First-principles data

crystal & space group & system & method & remark & result \\
\hline
3C-carborundum & - & O on the C site (O$_\text{C}$), charge +2, no free-carrier scattering, 1e20 defects/cm³ & HSE06 (partly with r2SCAN force constants) + T-matrix and Boltzmann transport & the same calculation in r2SCAN missed its lab check on dopants that give free carriers; the defect's scattering is probably a little low & average rate of phonon scattering by defects at 2 THz 0.14 ns⁻¹; average rate of phonon scattering by defects at 3 THz 0.97 ns⁻¹; average rate of phonon scattering by defects at 4 THz 5.1 ns⁻¹; average rate of phonon scattering by defects at 6 THz 230 ns⁻¹; average rate of phonon scattering by defects at 8 THz 54 ns⁻¹; average rate of phonon scattering by defects at 12 THz 69 ns⁻¹ \\
rhombohedral IGZO & R3m, No. 160 & Fe on the Ga site (Fe$_\text{Ga}$), ordered model, charge +1, 4 unpaired electrons, no free-carrier scattering, 1e20 defects/cm³ & r2SCAN + T-matrix and Boltzmann transport & this method missed its lab check on dopants that give free carriers; the defect's scattering is probably a little low; leaves out scattering by the defect's spin or reorientation; the change in the bonds probably reaches beyond the atoms calculated; the real, disordered material conducts heat much less well & average rate of phonon scattering by defects at 0.5 THz 0.0039 ns⁻¹; average rate of phonon scattering by defects at 1 THz 0.048 ns⁻¹; average rate of phonon scattering by defects at 1.5 THz 0.21 ns⁻¹; average rate of phonon scattering by defects at 2 THz 0.66 ns⁻¹; average rate of phonon scattering by defects at 3 THz 15 ns⁻¹; average rate of phonon scattering by defects at 4 THz 16 ns⁻¹ \\
alpha-aluminum(III) oxide & - & Au on the Al site (Au$_\text{Al}$), charge +2, no free-carrier scattering, 1e20 defects/cm³ & HSE06 (partly with r2SCAN force constants) + T-matrix and Boltzmann transport & the same calculation in r2SCAN missed its lab check on dopants that give free carriers; the defect's scattering is probably a little low & average rate of phonon scattering by defects at 2 THz 4.7 ns⁻¹; average rate of phonon scattering by defects at 3 THz 42 ns⁻¹; average rate of phonon scattering by defects at 4 THz 290 ns⁻¹; average rate of phonon scattering by defects at 6 THz 210 ns⁻¹; average rate of phonon scattering by defects at 8 THz 150 ns⁻¹; average rate of phonon scattering by defects at 12 THz 160 ns⁻¹ \\
diamond (carbon) & - & interstitial Ni (Ni$_\text{i}$), neutral, 1e20 defects/cm³ & HSE06 (partly with r2SCAN force constants) + T-matrix and Boltzmann transport & the same calculation in r2SCAN missed its lab check; from a small supercell, whose images affect the defect strongly; rough, as an atom is too loosely held to be harmonic & average rate of phonon scattering by defects at 4 THz 43 ns⁻¹; average rate of phonon scattering by defects at 6 THz 310 ns⁻¹; average rate of phonon scattering by defects at 8 THz 67 ns⁻¹; average rate of phonon scattering by defects at 12 THz 80 ns⁻¹; average rate of phonon scattering by defects at 16 THz 160 ns⁻¹; average rate of phonon scattering by defects at 24 THz 170 ns⁻¹ \\
β-Ga2O3 & C2/m & In on Ga's site, octahedral Ga site, neutral, 1e20 defects/cm³ & r2SCAN + T-matrix and Boltzmann transport & this method missed its lab check; the longest shear waves are probably too slow & average rate of phonon scattering by defects at 1 THz 0.12 ns⁻¹ \\
cubic boron monoarsenide & F-43m, No. 216 & Sn on the B site (Sn$_\text{B}$), charge +1, no free-carrier scattering, 1e20 defects/cm³ & PBEsol (partly with r2SCAN force constants) + T-matrix and Boltzmann transport & the same calculation in r2SCAN missed its lab check on dopants that give free carriers; from a small supercell, whose images affect the defect strongly & average rate of phonon scattering by defects at 1.5 THz 1.1 ns⁻¹; average rate of phonon scattering by defects at 2 THz 7.1 ns⁻¹; average rate of phonon scattering by defects at 3 THz 250 ns⁻¹; average rate of phonon scattering by defects at 4 THz 65 ns⁻¹; average rate of phonon scattering by defects at 6 THz 54 ns⁻¹; average rate of phonon scattering by defects at 8 THz 38 ns⁻¹ \\
zinc-blende indium monoarsenide & F-43m, No. 216 & Ti on the In site (Ti$_\text{In}$), charge +1, no free-carrier scattering, 1e20 defects/cm³ & r2SCAN + T-matrix and Boltzmann transport & this method missed its lab check on dopants that give free carriers; the defect's scattering is probably a little low; the host's gap nearly or wholly closes in this functional & average rate of phonon scattering by defects at 0.5 THz 0.11 ns⁻¹; average rate of phonon scattering by defects at 1 THz 3.6 ns⁻¹; average rate of phonon scattering by defects at 1.5 THz 26 ns⁻¹; average rate of phonon scattering by defects at 2 THz 67 ns⁻¹ \\
zinc-blende Ge$_{0.5}$Si$_{0.5}$ & - & interstitial Mg (Mg$_\text{i}$), ordered model, charge +2, no free-carrier scattering, 1e20 defects/cm³ & PBEsol (partly with r2SCAN force constants) + T-matrix and Boltzmann transport & the same calculation in r2SCAN missed its lab check on dopants that give free carriers; the real, disordered material conducts heat much less well & average rate of phonon scattering by defects at 0.5 THz 0.0035 ns⁻¹; average rate of phonon scattering by defects at 1 THz 0.074 ns⁻¹; average rate of phonon scattering by defects at 1.5 THz 0.56 ns⁻¹; average rate of phonon scattering by defects at 2 THz 4.0 ns⁻¹; average rate of phonon scattering by defects at 3 THz 51 ns⁻¹; average rate of phonon scattering by defects at 4 THz 70 ns⁻¹ \\